Calculated properties

Within DFT (r2SCAN), Si diffusion along the Σ19 (116)[1-10] symmetric tilt grain boundary in bcc W (remark: this method missed its lab check) is found to have an energy of substitutional Si above the most favourable Si configuration there of 0.00 eV, an energy of the Si–vacancy pair on the W lattice sites above the Si ground-state configuration there of 0.94 eV and a relative stability of the Si interstitial/interstitialcy (energy above the lowest-energy Si state there) of 0.45 eV. Si diffusion in fcc Ir along the Σ3 (112) symmetric tilt grain boundary with tilt axis [1-10] was studied in DFT (r2SCAN) (remark: this method missed its lab check), where its energy of substitutional Si above the most favourable Si configuration there equals 0.00 eV, its energy of the Si–vacancy pair on the Ir lattice sites above the Si ground-state configuration there equals 1.34 eV and its relative stability of the Si interstitial/interstitialcy (energy above the lowest-energy Si state there) equals 0.68 eV. Si diffusion along the Al(111)/Ti-terminated TiN(111) coincidence interface (13:12 surface unit cells, twist angle 16.1°, in-plane strain in TiN of -1.7% and -1.7%) was studied in DFT (r2SCAN) (remark: this method missed its lab check; an idealized interface), where its energy of substitutional Si above the most favourable Si configuration there equals 0.00 eV, its energy of the Si–vacancy pair on the Al lattice sites above the Si ground-state configuration there equals 0.57 eV and its relative stability of the Si interstitial/interstitialcy (energy above the lowest-energy Si state there) equals 1.37 eV.